Calculated properties

When a neutral Bi-on-Te antisite (site 3 of 8) in Bi2Sb4SeTe8 [P3m1] (45-atom cell) is calculated with r²SCAN+D3(BJ), the calculated widest DOS gap near the Fermi level E_F is 0.288 eV and the calculated E_gap (HOMO-LUMO) is 0.000 eV.
When the neutral Ti_Hf defect in TiHfN [#12] (36-atom supercell, referenced to the pure elements) is calculated with PET-OMat-S (machine-learned potential), the formation energy is 0.08 eV.
When the neutral V_I defect in BiCa2I [#166] (simulation box of 28 atoms) is calculated with DFT-r2SCAN, the net spin magnetic moment per cell is 1 μ_B and the largest atomic spin magnetic moment is 0.015 μ_B.
When the Al_Cr defect in CrBaS2 [#129] (1 out of 8) is calculated with DFT-r2SCAN, the lattice parameter along the a axis is 4.620 Å, the c lattice constant is 9.133 Å, the average distance from the dopant site to its 5 nearest neighbors is 2.352 Å and the relative change in volume per atom is 0.388 %.